Calculated properties

Within GGA-PBEsol, Ge5Si [C2/m] is found to have a shear modulus (Hill average) of 52.15 GPa, a Young's modulus (Hill average) of 126.2 GPa, a Poisson's ratio (Hill average) of 0.210, a Vickers hardness (empirical estimate) of 7.875 GPa and a longitudinal speed of sound in a polycrystal of 5.409 km/s.